orthorhombic Ba4Zn3In (#25) by r2SCAN => Ba 5d PDOS at EF (states/eV/Ba atom) 0.95, Zn 3d PDOS at EF (states/eV/Zn atom) 0.006, In 5s PDOS at EF (states/eV/In atom) 0.014, In 5p PDOS at EF (states/eV/In atom) 0.49
cubic TiPd2Zn (#225) by r2SCAN => Ti 3d PDOS at EF (states/eV/Ti atom) 1.40, Pd 4d PDOS at EF (states/eV/Pd atom) 0.30, Zn 3d PDOS at EF (states/eV/Zn atom) 0.007
hexagonal CoGe (#194) by r2SCAN => Co 3d PDOS at EF (states/eV/Co atom) 0.76, Ge 4s PDOS at EF (states/eV/Ge atom) 0.038, Ge 4p PDOS at EF (states/eV/Ge atom) 0.23
cubic Ba2Sr6RhAu (#225) by r2SCAN => Ba 5d PDOS at EF (states/eV/Ba atom) 0.81, Sr 4d PDOS at EF (states/eV/Sr atom) 0.44, Rh 4d PDOS at EF (states/eV/Rh atom) 0.12, Au 5d PDOS at EF (states/eV/Au atom) 0.023
monoclinic Zr5Ru (#12) by r2SCAN => Zr 4d PDOS at EF (states/eV/Zr atom) 1.09, Ru 4d PDOS at EF (states/eV/Ru atom) 0.49
hexagonal CaAuSb (#186) by r2SCAN => Ca 3d PDOS at EF (states/eV/Ca atom) 0.009, Au 5d PDOS at EF (states/eV/Au atom) 0.006, Sb 5s PDOS at EF (states/eV/Sb atom) 0.008, Sb 5p PDOS at EF (states/eV/Sb atom) 0.027
tetragonal LaCu2Ga2 (#129) by r2SCAN => La 5d PDOS at EF (states/eV/La atom) 1.02, La 4f PDOS at EF (states/eV/La atom) 0.087, Cu 3d PDOS at EF (states/eV/Cu atom) 0.15, Ga 4s PDOS at EF (states/eV/Ga atom) 0.042, Ga 4p PDOS at EF (states/eV/Ga atom) 0.59
Sc4IrCl4 (C2/c) by r2SCAN => Sc 3d PDOS at EF (states/eV/Sc atom) 0.80, Ir 5d PDOS at EF (states/eV/Ir atom) 0.19, Cl 3p PDOS at EF (states/eV/Cl atom) 0.017
orthorhombic LaAu10Bi (#47) by r2SCAN => La 5d PDOS at EF (states/eV/La atom) 0.61, La 4f PDOS at EF (states/eV/La atom) 0.14, Au 5d PDOS at EF (states/eV/Au atom) 0.087, Bi 6s PDOS at EF (states/eV/Bi atom) 0.008, Bi 6p PDOS at EF (states/eV/Bi atom) 1.07
monoclinic Y3Pd3Al8 (#12) by r2SCAN => Y 4d PDOS at EF (states/eV/Y atom) 0.56, Pd 4d PDOS at EF (states/eV/Pd atom) 0.15, Al 3p PDOS at EF (states/eV/Al atom) 0.23
rhombohedral La4YSc3Se8 (#166) by r2SCAN => La 5d PDOS at EF (states/eV/La atom) 0.80, La 4f PDOS at EF (states/eV/La atom) 0.21, Y 4d PDOS at EF (states/eV/Y atom) 0.58, Sc 3d PDOS at EF (states/eV/Sc atom) 0.98, Se 4p PDOS at EF (states/eV/Se atom) 0.066
tetragonal Y2TiGaN (#123) by r2SCAN => Y 4d PDOS at EF (states/eV/Y atom) 0.47, Ti 3d PDOS at EF (states/eV/Ti atom) 0.58, Ga 4s PDOS at EF (states/eV/Ga atom) 0.007, Ga 4p PDOS at EF (states/eV/Ga atom) 0.11, N 2p PDOS at EF (states/eV/N atom) 0.016